| Crystal | Space group | Method | Result |
|---|---|---|---|
| AlCuPd₂ | I4/mmm, No. 139 | r2SCAN meta-GGA | mean Bader charge (Pd) -0.98 e; mean Bader charge (Cu) 0.12 e; mean Bader charge (Al) 1.85 e |
| ordered Cs₀.₅Li₀.₅F | C2/c, No. 15 | r2SCAN meta-GGA | mean Bader charge (Cs) 0.90 e; mean Bader charge (Li) 0.90 e; mean Bader charge (F) -0.90 e |
| AgBr₅LaRb | C2/c, No. 15 | r2SCAN+rVV10 | mean Bader charge (Rb) 0.86 e; mean Bader charge (Ag) 0.50 e; mean Bader charge (La) 2.02 e; mean Bader charge (Br) -0.68 e |
| PdPt₂V | P4/mmm, No. 123 | r2SCAN meta-GGA | mean Bader charge (V) 1.37 e; mean Bader charge (Pd) -0.20 e; mean Bader charge (Pt) -0.59 e |
| Au₂Cu₄La₃ | C2/m, No. 12 | r2SCAN meta-GGA | mean Bader charge (La) 1.53 e; mean Bader charge (Cu) -0.53 e; mean Bader charge (Au) -1.23 e |
| As₆Y₅Zr | C2/m, No. 12 | r2SCAN meta-GGA | mean Bader charge (Y) 1.80 e; mean Bader charge (Zr) 1.82 e; mean Bader charge (As) -1.80 e |
| B₂NdRu₃ | P6/mmm, No. 191 | r2SCAN meta-GGA | mean Bader charge (Nd) 1.48 e; mean Bader charge (Ru) -0.28 e; mean Bader charge (B) -0.32 e |
| In₃Mg₂Ni₂ | C2/m, No. 12 | r2SCAN meta-GGA | mean Bader charge (Mg) 1.53 e; mean Bader charge (Ni) -1.17 e; mean Bader charge (In) -0.24 e |
| PaUO5 | C2/c | r2SCAN meta-GGA | mean Bader charge (Pa) 3.02 e; mean Bader charge (U) 2.87 e; mean Bader charge (O) -1.18 e |
| Ir₂ScY₂ | C2/m, No. 12 | r2SCAN meta-GGA | mean Bader charge (Y) 1.63 e; mean Bader charge (Sc) 1.44 e; mean Bader charge (Ir) -2.35 e |
| Ca₂Cu₄Ga₃ | Cmce, No. 64 | r2SCAN meta-GGA | mean Bader charge (Ca) 1.34 e; mean Bader charge (Cu) -0.48 e; mean Bader charge (Ga) -0.25 e |
| Rh₂Sb₄Sr₃ | C2/m, No. 12 | r2SCAN+rVV10 | mean Bader charge (Sr) 1.37 e; mean Bader charge (Rh) -0.74 e; mean Bader charge (Sb) -0.65 e |